{"compound": "cubic ErNiSb(110) on top of cubic La2Hf2O7(110)", "method": "r2SCAN+rVV10", "interfacial work of separation [J m-2]": 0.940, "minimum interfacial distance [Å]": 1.98, "interface dipole barrier [eV]": 1.60}
{"compound": "P63/mmc MoSe2(0001) on Pm-3m PbTiO3(100)", "method": "r2SCAN+rVV10", "interfacial work of separation [J m-2]": 0.498, "minimum interfacial distance [Å]": 2.99, "interface dipole barrier [eV]": -0.142}
{"compound": "orthorhombic AuSn4(010) on top of tetragonal TiAl(110)", "method": "r2SCAN+rVV10", "interfacial work of separation [J m-2]": 1.94, "minimum interfacial distance [Å]": 2.67, "work function difference (AuSn4 minus TiAl) [eV]": -0.0403}
{"compound": "cubic NbIr3(110) on top of cubic TiIr3(110), lattice match 3", "method": "r2SCAN+rVV10", "interfacial work of separation [J m-2]": 7.55, "minimum interfacial distance [Å]": 2.70, "work function difference (NbIr3 minus TiIr3) [eV]": -0.835}
{"compound": "Fm-3m VN(100) on Immm CsS(101)", "method": "r2SCAN+rVV10", "remark": "this method failed a lab check: work of separation", "interfacial work of separation [J m-2]": 0.510}
{"compound": "tetragonal NbPd3(001) on top of cubic Au(100)", "method": "r2SCAN+rVV10", "interfacial work of separation [J m-2]": 3.72, "minimum interfacial distance [Å]": 2.67, "work function difference (NbPd3 minus Au) [eV]": -0.361}
{"compound": "trigonal BaMg2Bi2(0001) on top of cubic CaO(100), lattice match 2", "method": "r2SCAN+rVV10", "interfacial work of separation [J m-2]": 0.866, "minimum interfacial distance [Å]": 1.99, "interface dipole barrier [eV]": 2.32}
{"compound": "Pnma Co2Si(101) on Fm-3m PbSe(111)", "method": "r2SCAN+rVV10", "remark": "this method failed a lab check: work of separation", "interfacial work of separation [J m-2]": 1.73}
{"compound": "P63mc ZnO(10-10) on P42/mnm SnO2(110)", "method": "r2SCAN+rVV10", "interfacial work of separation [J m-2]": 1.40, "minimum interfacial distance [Å]": 1.87, "interface dipole barrier [eV]": -1.29}
{"compound": "tetragonal ZnGeP2(110) on top of cubic CuCl(110)", "method": "r2SCAN+rVV10", "interfacial work of separation [J m-2]": 1.08, "minimum interfacial distance [Å]": 2.17, "interface dipole barrier [eV]": 0.116}
{"compound": "Fm-3m ZrN(100) on P21/m Zn3Mo2O9(10-2)", "method": "r2SCAN+rVV10", "remark": "this method failed a lab check: work of separation", "interfacial work of separation [J m-2]": 1.76}
{"compound": "tetragonal TaO2(110) on top of orthorhombic BaPdS2(010)", "method": "r2SCAN+rVV10", "remark": "this method failed a lab check: work of separation", "interfacial work of separation [J m-2]": 1.01}
{"compound": "cubic Ag3PO4(100) on top of cubic MgO(100)", "method": "r2SCAN+rVV10", "interfacial work of separation [J m-2]": 0.920, "minimum interfacial distance [Å]": 2.09, "interface dipole barrier [eV]": 0.678}
{"compound": "rhombohedral SbI3(0001) on top of hexagonal MoTe2(0001)", "method": "r2SCAN+rVV10", "interfacial work of separation [J m-2]": 0.255, "minimum interfacial distance [Å]": 3.85, "interface dipole barrier [eV]": 0.0416}
{"compound": "cubic Au(100) on top of cubic BaNbO3(100), lattice match 2", "method": "r2SCAN+rVV10", "interfacial work of separation [J m-2]": 1.82, "minimum interfacial distance [Å]": 3.52, "work function difference (Au minus BaNbO3) [eV]": 3.03}
{"compound": "I4mm Pb2ZrTiO6(110) [perovskite (100)] on F-43m InP(100)", "method": "r2SCAN+rVV10", "interfacial work of separation [J m-2]": 1.21, "minimum interfacial distance [Å]": 2.12, "interface dipole barrier [eV]": -0.347}
{"compound": "P63/mmc Ti3SiC2(0001) on Fm-3m PbS(111)", "method": "r2SCAN+rVV10", "remark": "this method failed a lab check: work of separation", "interfacial work of separation [J m-2]": 3.54}
{"compound": "P63/mmc PdTe(10-10) on Ibam Ba2ZnSb2(010)", "method": "r2SCAN+rVV10", "remark": "this method failed a lab check: work of separation", "interfacial work of separation [J m-2]": 0.815}
{"compound": "P4/nmm LaSF(001) on P-3m1 La2O2S(01-11)", "method": "r2SCAN+rVV10", "interfacial work of separation [J m-2]": 0.942, "minimum interfacial distance [Å]": 2.42, "interface dipole barrier [eV]": 1.45}
{"compound": "cubic Na(110) on top of TiO2(110) (P42/mnm)", "method": "r2SCAN+rVV10", "remark": "this method failed a lab check: work of separation", "interfacial work of separation [J m-2]": 1.35}
{"compound": "I4/mmm Ba2HfS4(001) on I4/mcm Ba3SiO5(001)", "method": "r2SCAN+rVV10", "interfacial work of separation [J m-2]": 0.751, "minimum interfacial distance [Å]": 2.39, "interface dipole barrier [eV]": 1.73}
{"compound": "orthorhombic Bi2GeO5(100) on top of cubic ZnSe(110)", "method": "r2SCAN+rVV10", "interfacial work of separation [J m-2]": 0.974, "minimum interfacial distance [Å]": 1.95, "interface dipole barrier [eV]": -0.587}
{"compound": "orthorhombic BeAl2O4(100) on top of orthorhombic GeSe(100)", "method": "r2SCAN+rVV10", "interfacial work of separation [J m-2]": 0.867, "minimum interfacial distance [Å]": 2.17, "interface dipole barrier [eV]": 0.00917}
{"compound": "orthorhombic W2C(010) on top of trigonal PbSb2O6(10-11)", "method": "r2SCAN+rVV10", "remark": "this method failed a lab check: work of separation", "interfacial work of separation [J m-2]": 2.94}